According to RPBE, a substitutional C impurity at the N site (site 4 of 4) in trigonal MoTaN₂ (space group P3m1) (25% C-doped) has an average DOS within approximately ±0.4 eV of the Fermi level of 0.350 states/eV per atom.
According to rSCAN, monoclinic MoTi₂Hf₃N₆ (space group Pm) has an average DOS within approximately ±0.4 eV of the Fermi level of 0.365 states/eV per atom.
At the DFT-LDA level, L12 Pb₃La shows an average DOS within approximately ±0.4 eV of the Fermi level of 0.561 states/eV per atom.
According to DFT (PBE), neutral Ti on the Co site in C15 Co₂Ti (space group Fd3̄m) (supercell of 24 atoms) has an average DOS within approximately ±0.4 eV of the Fermi level of 1.324 states/eV per atom.
According to DFT (PBEsol), rhombohedral PtNi₃As₈ (space group R3̄) has an average DOS within approximately ±0.4 eV of the Fermi level of 0.248 states/eV per atom, a shear modulus (VRH average) of 72.10 GPa, a VRH Young's modulus of 184.1 GPa, a mixing enthalpy with respect to Pa3̄ PtAs₂ and Pa3̄ NiAs₂ of 12.68 meV/atom, a ν_VRH of 0.277 and a vL (polycrystal) of 5.291 km s⁻¹.
According to DFT (PBE), a neutral C vacancy (next to 3 Ta and 3 W) in Ta3WC2 (space group P3m1) (24-atom cell) has an average DOS within approximately ±0.4 eV of the Fermi level of 0.489 states/eV per atom.
At the vdW-DF-C09 level, orthorhombic PbSrLi₂N₂ (space group Fmmm) shows an average DOS within approximately ±0.4 eV of the Fermi level of 0.159 states/eV per atom.
According to r2SCAN+rVV10, neutral H at an interstitial site in trigonal TiHfTe₄ (space group P3̄m1) (supercell of 24 atoms) has an average DOS within approximately ±0.4 eV of the Fermi level of 0.340 states/eV per atom.
According to DFT (PBEsol), a substitutional Te impurity at the I site (3-fold site) in trigonal Cr₅P₄I₄ (space group P3m1) (1 in every 8 substituted) has an average DOS within approximately ±0.4 eV of the Fermi level of 0.384 states/eV per atom, a spin polarization near the Fermi level of 29.71 %, a total spin magnetic moment of the cell of 24.15 Bohr magnetons and a highest spin moment of any atom of 2.438 Bohr magnetons.
At the PW91 level, a neutral Mg vacancy in cubic PbMgLi₂ (space group Fm3̄m) (supercell of 32 atoms) (remark: doubtful) shows an average DOS within approximately ±0.4 eV of the Fermi level of 0.265 states/eV per atom.
According to DFT-LDA, covellite CuS (space group P6₃/mmc) has an average DOS within approximately ±0.4 eV of the Fermi level of 0.334 states/eV per atom.
According to r2SCAN meta-GGA, a neutral Mo vacancy in VMoN2 (space group P63/mmc) (32-atom cell) has an average DOS within approximately ±0.4 eV of the Fermi level of 0.255 states/eV per atom.
At the DFT (PBE) level, tetragonal MoW (space group P4/mmm) (at a (001) biaxial strain of +0.75%) shows an average DOS within approximately ±0.4 eV of the Fermi level of 0.546 states/eV per atom.
According to r2SCAN meta-GGA, GaSb (space group I-4m2) has an average DOS within approximately ±0.4 eV of the Fermi level of 0.363 states/eV per atom.
At the PW91 level, HfZr3Si8 (space group C222) shows an average DOS within approximately ±0.4 eV of the Fermi level of 0.345 states/eV per atom.
According to DFT (PBE), a substitutional Pb impurity at the Co site in tetragonal Co₂NiS₄ (space group I4₁/amd) (1 in every 8 substituted) has an average DOS within approximately ±0.4 eV of the Fermi level of 0.638 states/eV per atom.
At the DFT (PBEsol) level, a substitutional Al impurity at the Si site in tetragonal Ge₂SiC (space group P4̄m2) (1 in every 8 substituted) shows an average DOS within approximately ±0.4 eV of the Fermi level of 0.174 states/eV per atom.
At the DFT (PBE) level, a substitutional Pd impurity at the Ru site (next to 4 Al, 4 Ru and 4 Ti) in tetragonal Al₃Ru₃Ti₂ (space group P4̄m2) (1 in every 12 substituted) shows an average DOS within approximately ±0.4 eV of the Fermi level of 0.649 states/eV per atom.
At the DFT (PBEsol) level, trigonal CdMg (space group P3m1) (at a (0001) biaxial strain of +1.5%) shows an average DOS within approximately ±0.4 eV of the Fermi level of 0.373 states/eV per atom.
At the DFT (PBE) level, a substitutional In impurity at the Sn site (site 1 of 2) in orthorhombic Sn₂Cu₃Ag₃ (space group Pmm2) (25% In-doped) shows an average DOS within approximately ±0.4 eV of the Fermi level of 0.276 states/eV per atom.
According to DFT (PBE), trigonal Ga₂InSbAs₂ (space group P3m1) (remark: doubtful) has an average DOS within approximately ±0.4 eV of the Fermi level of 0.037 states/eV per atom.
At the DFT (PBEsol) level, tetragonal PtCu (space group P4/mmm) (remark: doubtful) shows an average DOS within approximately ±0.4 eV of the Fermi level of 0.831 states/eV per atom.
According to r2SCAN meta-GGA, a neutral Hf vacancy (site 1 of 2) in Hf2ZrCN2 (space group Imm2) (30-atom cell) has an average DOS within approximately ±0.4 eV of the Fermi level of 0.203 states/eV per atom.
At the DFT-LDA level, hexagonal NbTiZr (space group P6̄m2) shows an average DOS within approximately ±0.4 eV of the Fermi level of 1.461 states/eV per atom.
According to r2SCAN meta-GGA, Co2PtNi3Si6 (space group Pm) has an average DOS within approximately ±0.4 eV of the Fermi level of 0.259 states/eV per atom.
At the DFT (PBE) level, Hf substituting for Zr in ZrTiSi4 (space group F222) (16.7% Hf) shows an average DOS within approximately ±0.4 eV of the Fermi level of 0.359 states/eV per atom.
According to DFT (PBEsol), a substitutional C impurity at the Al site in orthorhombic AlRe₃ (space group Cmcm) (1 in every 6 substituted) has an average DOS within approximately ±0.4 eV of the Fermi level of 0.663 states/eV per atom.
According to DFT (PBE), trigonal Al₃InN₃As (space group P3m1) (at a (0001) biaxial strain of +3%, indices referred to the ordered structure's axes) has an average DOS within approximately ±0.4 eV of the Fermi level of 0.089 states/eV per atom.
At the DFT (PBE) level, Ti2GeSi3 (space group C2) shows an average DOS within approximately ±0.4 eV of the Fermi level of 0.363 states/eV per atom.
According to DFT-LDA, orthorhombic CuAl₂ (space group Immm) has an average DOS within approximately ±0.4 eV of the Fermi level of 0.340 states/eV per atom.
At the AM05 level, monoclinic Be₂Ge₂As₃P (space group Pm) shows an average DOS within approximately ±0.4 eV of the Fermi level of 0.051 states/eV per atom.
At the GFN1-xTB (tight binding) level, a substitutional Pt impurity at the Ti site in tetragonal Ti₂CuS₄ (space group I4₁/amd) (1 in every 8 substituted) shows an average DOS within approximately ±0.4 eV of the Fermi level of 0.926 states/eV per atom.